Calculated properties

HSE run on 4H-SiC, vacant Si site neighboring N on the C site (Va_{Si}–N_{C}), 4H polytype, charge -1, spin 1, on the hexagonal site of C and the quasi-cubic site of Si, about Cs symmetry, nucleus: C with 3 Si at 1.82 to 1.84 Å, with the most spin, mean of 2 alike finished: ¹³C isotropic hyperfine parameter a_iso = 60.1 MHz, ¹³C anisotropic hyperfine parameter b (A∥ = a + 2b) = 24.1 MHz, N↑ − N↓ in the atom's Voronoi cell = 0.554 electrons, s-projected spin magnetization within the atom's PAW sphere = 0.026 electrons, l = 1 component of the spin population in the atom's PAW sphere = 0.277 electrons